{"formula": "(2×2)-O/Ru(0001) (0.25 ML, hcp hollow)", "case": "surface Ru atom (bonded to 9 Ru, and to N of the adsorbate; 1.2 Å below the adsorbate-free surface's top heavy atom) beside intact adsorbed N2, 0.99 nm⁻² coverage", "xc": "r2SCAN on r2SCAN+rVV10 geometries", "Bader charge of Ru (ground state) [e]": 0.14, "Bader charge of Ru (with the core hole, counting its charge) [e]": -0.15}